{"compound": "CrHgTlF₆", "space_group": "P312", "method": "HSE06", "maximum absolute site-projected moment within Cr spheres [μB]": 2.44}
{"compound": "Pt₆RhLa₂B", "space_group": "R-3m", "method": "r2SCAN", "per-atom electron population of the occupied Pt(5d) states": 8.9, "EF-referenced center of mass of the occupied Pt 5d partial DOS [eV]": -3.39, "per-atom electron population of the occupied B(2p) states": 2.6, "EF-referenced center of mass of the occupied B 2p partial DOS [eV]": -5.45}
{"compound": "Ni5Ir3", "space_group": "P4/mmm", "method": "r2SCAN", "L* value": 88, "CIE 1976 a* coordinate": 1, "b* (CIELAB color)": 1, "chroma in the CIE L*a*b* colour space": 1}
{"compound": "Ti4ZnC2Sb", "space_group": "P-6m2", "method": "r2SCAN", "distance between the nearest titanium and carbon atoms [angstrom]": 2.13, "distance between the nearest titanium and zinc atoms [angstrom]": 2.86, "distance between the nearest titanium and antimony atoms [angstrom]": 2.89}
{"compound": "Bi₆IrRh", "space_group": "P-1", "system": "193Ir Mössbauer spectrum", "method": "r2SCAN+rVV10", "Ir isomer shift relative to Ir metal [mm/s]": -0.57}
{"compound": "Sr₃GeSe₄", "space_group": "Pmm2", "method": "r2SCAN+rVV10", "bulk modulus B0 [GPa]": 46}
{"compound": "TcLa₂O₅", "space_group": "I4/m", "method": "r2SCAN", "⟨q_Bader⟩(La) [e]": 2.19, "⟨q_Bader⟩(Tc) [e]": 1.78, "⟨q_Bader⟩(O) [e]": -1.23}
{"compound": "IrSr₄Ba", "space_group": "C2/c", "method": "r2SCAN", "volume magnetization μ0M [T]": 0.018, "spin polarisation P(EF) [%]": 0.0}
{"compound": "Tl(H2)(SH)", "space_group": "Pmc21", "method": "r2SCAN+rVV10 shifted to the HSE06 gap", "refractive index n (λ → ∞)": 2.10, "high-frequency dielectric constant ε∞": 4.42, "refractive index at a wavelength of 589 nm": 2.25, "birefringence in the long-wavelength limit": 0.183, "Δn at 589 nm": 0.247, "Abbe value": 9.4}
{"compound": "TiBa₂PoO₆", "space_group": "Fm-3m", "method": "r2SCAN", "ΔHf [eV atom⁻¹]": -2.7}
{"compound": "CdMgLiF₆", "space_group": "P4₂nm", "method": "r2SCAN", "local magnetic moment on Cd [μB]": 0.18}
{"compound": "SnCu₂La₂", "space_group": "Cmmm", "method": "r2SCAN", "per-atom electron population of the occupied Sn(5s) states": 1.4, "EF-referenced center of mass of the occupied Sn 5s partial DOS [eV]": -7.29, "per-atom electron population of the occupied Sn(5p) states": 2.9, "EF-referenced center of mass of the occupied Sn 5p partial DOS [eV]": -1.94}
{"compound": "AlRh₂Hf₂", "space_group": "Immm", "method": "r2SCAN", "per-atom electron population of the occupied Hf(5d) states": 2.9, "EF-referenced center of mass of the occupied Hf 5d partial DOS [eV]": -2.63, "per-atom electron population of the occupied Rh(4d) states": 8.3, "EF-referenced center of mass of the occupied Rh 4d partial DOS [eV]": -3.23, "per-atom electron population of the occupied Al(3p) states": 2.3, "EF-referenced center of mass of the occupied Al 3p partial DOS [eV]": -3.38}
{"compound": "In₂AgTlCl₈", "space_group": "R-3", "method": "r2SCAN + SOC", "spin splitting of the valence band [meV]": 0.00, "VB spin-splitting coefficient α [eV Å]": 0.00, "CB spin splitting [meV]": 0.00, "spin-splitting coefficient αCB [eV Å]": 0.00}
{"compound": "Bi₆PtNi₂", "space_group": "P-31m", "method": "r2SCAN+rVV10", "ρλ product along the least favorable axis [×10⁻¹⁶ Ω m²]": 22.0}
{"compound": "Y₈Si₃AsTe₃", "space_group": "R-3m", "method": "r2SCAN+rVV10", "average Bader volume per Y atom [Å^3]": 19.4, "average Bader volume per Si atom [Å^3]": 36.3, "average Bader volume per As atom [Å^3]": 34.2, "average Bader volume per Te atom [Å^3]": 41.3}